Computed values

formula & space group & functional & remark & mixing energy relative to KNa$_2$NiO$_2$ and KLi$_2$NiO$_2$ in the I4/mmm structure [meV per atom] \\
\hline
NiLiNaKO$_2$ & No. 119 & LDA+U & doubtful: it includes the strain energy of another functional's geometry & 40.26 \\